Cs$_{2}$LiInCl$_{6}$ in P$\bar{3}$m1, ε_[1$\bar{1}$00] = +0.75%, uniaxial / r2SCAN+D3(BJ)-ATM / energy relative to the unstrained structure: 0.139 meV atom⁻¹ / applied uniaxial stress (σ > 0 for tension): 0.208 GPa
AgCuZnGeTe$_{4}$ in I$\bar{4}$, (001) plane strained biaxially by -0.75% / r²SCAN / perpendicular strain ε$_{⊥}$ along the (001) normal: 0.914 %